According to PBEsol ΔSCF on r2SCAN+rVV10 geometries, an O atom (in C6H20HfN3O3Zr; bonded to H and Zr; accepting an H bond from O) of the adsorbed product of the step Zr-O-H* + Hf(NMe2)4 → Zr-O-Hf(NMe2)3* + HNMe2 (earlier: ZrCl4 binds at O-H and loses Cl as HCl, then H2O replaces the grafted group's Cl with OH, releasing HCl (three times)) on α-cristobalite SiO2(101) surface with 4.9 single silanol groups per nm² (coverage 0.61 per nm²) (remark: its lab check passed, but had no case like this; the product may have lower forms) has a core-level O 1s binding energy (from the vacuum level of the adsorbate-free surface, calibrated to one measured line) of 537.80 eV and a core-level O 1s binding-energy shift (relative to the substrate's own line) of -0.14 eV.